DFT results

1. PdPt3P2Te6 in C2/m: r2SCAN-L (remark: doubtful: it includes the strain energy of another functional's geometry) heat of formation -0.25 eV/atom
2. Co₂Pt intermetallic, slab cut parallel to the (110) plane, about 7 Å thick ({100} on the underlying cubic axes): DFT-r2SCAN near-Fermi-level density of states (DOS, window half-width ≈ 0.2 eV) 0.892 states/eV per atom, spin polarisation in the vicinity of the Fermi level -61.42 %, largest atomic spin magnetic moment 2.160 Bohr magnetons
3. AgCu intermetallic in P2₁/m, (001) face, 12.0 Å film: DFT-r2SCAN surface formation energy 1.19 J/m^2
4. CsRbTeCl₄Br₂ in I4̄m2: DFT-PBEsol atomic volume 32.2 Å³/atom